Simulation summary

We ran r²SCAN on r²SCAN+rVV10 geometries on a surface Ta atom (bonded to 3 N, and to 2 O of the adsorbate; level with the adsorbate-free surface's top heavy atom) beside reacted hexafluoroacetylacetone (enol) (split into C5HF6O2 (on Ta) and H (on Ta)) on bare θ-TaN(0001), ending in Ta (coverage 1.12 per nm²) (remark: the surface is metastable, as it has a lower form; other products may be lower) and found that its Bader charge of Ta (ground state) is 1.35 e and its Bader charge of Ta (with the core hole, counting its charge) is 0.81 e.